crystal  case  method  remark  result
a free-standing (100) film of 6 cation layers cut from polar orthorhombic (Pca21) HfO2  polar axis c, 1×2 cell, bare, doped with 2 Y for Hf and 1 O vacancy per 51 Å² cell, dopants in the second cation layer  r²SCAN+rVV10  not checked against measurements  dopant solution energy (bixbyite Y$_2$O$_3$ consumed, monoclinic HfO$_2$ formed) 0.539 eV per Y; vacuum-level step change ΔΔE_vac (doped minus undoped, dopant side minus opposite side) -0.53 eV
a free-standing (10-10) film of 8 cation layers cut from α (corundum, R-3c) Al2O3  indexed on a 4.8 × 4.8 × 13.0 Å cell, 2×1 cell, bare, doped with 1 Y for Al per 123 Å² cell, dopants in the second cation layer  PBEsol on r²SCAN+rVV10 geometries  not checked against measurements  solution energy (taking up bixbyite Y2O3 and giving off corundum) -0.913 eV per Y; vacuum-level step change ΔΔE_vac (doped minus undoped, dopant side minus opposite side) 0.08 eV